F at the asymmetric 60° grain boundary (-9 3 4)/(-5 -1 20) in C11b MoSi2, lowest arrangement found, 3.32 solute atoms per nm² by DFT (r2SCAN) (remark: not checked against measurements; the solute changed the boundary's structure; counted from an added atom in the bulk, though it's lower there on a host's site; may not be converged with the cell's size; a lower structure may exist) => segregation energy from an interstitial site in bulk MoSi2 (negative if bound) (mean per solute atom) -4.55 eV
interstitial boron (B) at the coincident interface between Ti(0001) and tetragonal MoSi<sub>2</sub>(110), one solute atom per 0.71 nm², matched at 4:9 surface cells, rotated by 0.1°, Ti strained by 2.8% and 2.5% by DFT (PBEsol) (remark: not checked against measurements; an idealized interface, with no sites tried inside the Ti; a lower, rearranged form isn't counted) => interstitial segregation energy from bulk MoSi<sub>2</sub> at the lowest-energy segregation site (negative if exothermic) -2.14 eV